First-principles data

ωB97X-D3(BJ) run on gaseous Mo(Me-amd)⁻, septet, anion of: (N,N'-dimethylacetamidinato)molybdenum (remark: a ground state's spin is unsure) finished: shortest center-to-ligand Mo-N distance = 2.348 Å, longest centre–ligand distance r_max(Mo–N) = 2.353 Å, N-Mo-N bond angle = 57 degrees
ωB97X-D3(BJ) run on gaseous Mo(NtBu)2(NMe2)2⁺, doublet, cation of: bis(tert-butylimido)bis(dimethylamido)molybdenum finished: shortest center-to-ligand Mo-N distance = 1.717 Å, longest centre–ligand distance r_max(Mo–N) = 2.099 Å, min ∠N-Mo-N = 103 degrees, largest N–Mo–N bond angle = 114 degrees
ωB97X-D3(BJ) run on gaseous Mo(NtBu)(NMe2)2, name: (tert-butylimido)bis(dimethylamido)molybdenum (remark: a ground state's spin is unsure) finished: shortest center-to-ligand Mo-N distance = 1.691 Å, longest centre–ligand distance r_max(Mo–N) = 1.936 Å, min ∠N-Mo-N = 112 degrees, largest N–Mo–N bond angle = 136 degrees
PBE0-D3(BJ) run on gaseous Mo(NtBu)2(Me-amd)2, Me-amd: N,N'-dimethylacetamidinato finished: d_min(Mo-N), central atom to ligand = 1.732 Å, longest center-to-ligand Mo-N distance = 2.424 Å, intrinsic atomic orbital charge on the central Mo = 1.42 e, net Bader charge on the Mo center = 2.39 e